First-principles data

Calculations on tetragonal InNb₃ (P4/mmm, #123) with r2SCAN yield a heat of formation of -0.06 eV atom⁻¹.

Calculations on YCuSnTeSe2 (Cmcm) with r2SCAN+rVV10 yield a n(Te 5s) per atom summed over filled states of 1.7, a Te 5s-band center vs. VBM (occupied states) of -11.33 eV, a n(Te 5p) per atom summed over filled states of 4.6, a Te 5p-band center vs. VBM (occupied states) of -2.76 eV, a n(Se 4p) per atom summed over filled states of 4.7 and a Se 4p-band center vs. VBM (occupied states) of -3.09 eV.

Calculations on Ca2MnPaO6 (P21/c) with r2SCAN+U yield a shortest Mn–O distance of 1.92 Å, a shortest Pa–O distance of 2.08 Å and a shortest Ca–O distance of 2.33 Å.

With r2SCAN+rVV10, we obtain for monoclinic C₈H₆O₅Zn (C2/c, #15) a m_e* (DOS) of 15 m_e, an effective density of states in the conduction band at 300 K of 1.5e+21 per cm³, an energy separation between the two lowest conduction bands of 0.00 eV, a hole mass of 2.1 m_e, a m_h* (DOS) of 3.5 m_e and a valence-band effective DOS at 300 K of 1.7e+20 per cm³.

Calculations on AcHIBr (R3m) with HSE06 yield a calculated direct gap E_g^dir of 4.76 eV, a calculated band-gap energy (incl. SOC) of 4.42 eV and a calculated minimum direct band gap with spin-orbit coupling of 4.51 eV.

Calculations on Sc4IrZn2Al (R-3m) with r2SCAN yield an unscreened Drude plasma frequency ħω_p of 3.09 eV, a smallest principal value of unscreened ħω_p of 2.94 eV, an energy of the lowest plasmon mode of 13.62 eV, a solar absorptance of an opaque sample of 46 %, a T_vis of a 10 nm film of 26 % and a width of the hyperbolic frequency range of 0.00 eV.

Calculations on monoclinic FeZr₂Ge (P2₁/m, #11) with r2SCAN yield a total magnetic moment per atom of 0.00 Bohr magnetons per atom.

Calculations on triclinic C₁₄H₁₀CdN₆S₂ (P1̄, #2) with r2SCAN+rVV10 shifted to the HSE06 gap yield a n(589 nm) at 30° from the b axis of 1.75, a refractive index at 589 nm at 9° to the c axis of 1.89 and a n (λ = 589 nm, E at 23° to a) of 2.58.

With r2SCAN shifted to the HSE06 gap, we obtain for monoclinic LuSeO₃F (P2₁/m, #11) a n(589 nm) nearly ⊥ bc of 1.64, a refractive index at 589 nm for light polarized along b of 1.77 and a refractive index at 589 nm at 7° to the c axis of 1.84.

With r2SCAN, we obtain for orthorhombic UCuNaS₃ (Cmcm, #63) a n(Cu 3d) per atom summed over filled states of 9.6, a Cu 3d-band center vs. VBM (occupied states) of -2.60 eV, a n(U 6d) per atom summed over filled states of 2.4, a n(U 5f) per atom summed over filled states of 2.9, a U 5f-band center vs. VBM (occupied states) of -0.74 eV and a n(S 3p) per atom summed over filled states of 4.7.

With r2SCAN, we obtain for Y6Ir5Ga7 (P63/mcm) a Bader volume averaged over Y sites of 14.9 Å³, a Bader volume averaged over Ir sites of 24.5 Å³ and a Bader volume averaged over Ga sites of 16.3 Å³.

With r2SCAN+rVV10, we obtain for tetragonal Bi₃Sr₅H (I4/mcm, #140) a heat of formation of -1.08 eV atom⁻¹.

Calculations on Mg2CrWO6 (P1) with r2SCAN+U shifted to the HSE06 gap yield a n (λ = 589 nm, E at 57° to a) of 2.29, a refractive index at 589 nm at 52° to the c axis of 2.31 and a n(589 nm) at 11° from the b axis of 2.48.

Calculations on orthorhombic CuLa₃Si₂ (Pnma, #62) with r2SCAN yield a n(Si 3p) per atom summed over filled states of 3.1 and a mean energy of the filled silicon 3p states measured from the Fermi level of -1.77 eV.

With r2SCAN, we obtain for rhombohedral Sm(HCO₂)₃ (R3m, #160) a n(O 2p) per atom summed over filled states of 4.7 and an O 2p-band center vs. VBM (occupied states) of -3.09 eV.

Calculations on hexagonal Al₉MnMg (P6₃/mmc, #194) with r2SCAN yield a site-resolved magnetic moment (Mg) of 0.04 μ_B and a site-resolved magnetic moment (Mn) of 1.87 μ_B.